DFT results

compound, symmetry, case, method, result
PbZnSe2, Pmmn, -, r2SCAN+rVV10, volume 27.0 Å³ per atom
YCo, #63, -3% uniaxial strain along [100], DFT (PBEsol), "density of states within about 0.2 eV of the Fermi level 0.889 states/eV per atom; mean Fermi velocity 1.717 10⁵ m/s; energy relative to the unstrained cell 3.131 meV/atom; uniaxial stress, positive in tension -1.756 GPa"